Formula & Space group & Theory & E_f [eV per atom] \\
\hline
Cd2 S3 Te2 Zn3 & Cm & HSE & -0.7 \\